Calculated properties

When La2NiIr3Ge4 in P-4m2 is calculated with DFT-r2SCAN, the magnitude of the Ni quadrupole coupling constant is 17.1 MHz and the maximum nickel nuclear quadrupole resonance (NQR) frequency is 8.55 MHz.
We ran r²SCAN+rVV10 on trigonal NaLiOsBr6 in P-31c and found that its magnitude of the Li quadrupole coupling constant is 0.013 MHz, its maximum lithium nuclear quadrupole resonance (NQR) frequency is 0.006 MHz, its EFG V_zz (Br) is 38.5 ×10²¹ V/m², its electric field gradient asymmetry η at the bromine nucleus is 0.35, its magnitude of the Br quadrupole coupling constant is 287 MHz and its maximum bromine nuclear quadrupole resonance (NQR) frequency is 147 MHz.
When La2Pd4CuAl3 in P-4m2 is calculated with DFT-r2SCAN, the magnitude of the Cu quadrupole coupling constant is 10.2 MHz and the maximum copper nuclear quadrupole resonance (NQR) frequency is 5.12 MHz.
When chalcopyrite ZnGeAs2 is calculated with DFT-r2SCAN, the magnitude of the Ge quadrupole coupling constant is 0.899 MHz, the maximum germanium nuclear quadrupole resonance (NQR) frequency is 0.150 MHz, the EFG V_zz (As) is -18.1 ×10²¹ V/m², the electric field gradient asymmetry η at the arsenic nucleus is 0.72, the magnitude of the As quadrupole coupling constant is 136 MHz and the maximum arsenic nuclear quadrupole resonance (NQR) frequency is 73.7 MHz.